| Formula | Case | Theory | Remark | Stable charge with the Fermi level at the VBM of 4H-SiC [e] | Stable charge with the Fermi level at the CBM of 4H-SiC [e] |
|---|---|---|---|---|---|
| V_Si near the SiO2/4H-SiC(1-100) interface | distance to interface 1: 5.5 Å, within 4H-SiC, site coordination: 4 C | TASK | one site in one model; shallow levels aren't counted; the defect moves or rebonds away from this site | 2 | -3 |